Compound & Case & Functional & Remark & Polar displacement of the metals along the metal-oxygen chain axis at s = 0.08 Å [Å] & Polar displacement of the metals along the metal-oxygen chain axis at s = 0.15 Å [Å] & Polar displacement of the metals along the metal-oxygen chain axis at s = 0.23 Å [Å] & Polar displacement of the metals along the metal-oxygen chain axis at s = 0.34 Å [Å] & Polar displacement of the metals along the metal-oxygen chain axis at s = 0.46 Å [Å] \\
\hline
1L-TiOCl$_2$ in the NbOI$_2$-type phase & single-domain polarization reversal in a frozen cell, reaction coordinate s = path length in all-atom coordinates & r²SCAN+rVV10 & not checked against measurements & 0.18 & 0.15 & 0.10 & 0.02 & 0.00 \\